First-principles data

According to GGA-PBE, Zr3BC2 (space group I4/mmm) (at 16 GPa) has an average volume per atom of 12.6 Å3/atom. According to r²SCAN, Rh2P (space group Fm-3m) (on the lattice of Rh2As) has a nearest-neighbor distance averaged over all atoms of 2.466 Å and a mean bond length between the P site and its 8 nearest neighbours of 2.466 Å. According to GGA-PBEsol, a freestanding sheet of VS2 (on the lattice of VSe2) has a computed VBM–CBM gap of 0.00 eV. According to GGA-PBE, SrMn9Ge2 (space group I41/amd) has a magnetization M of 0.91 μB/atom.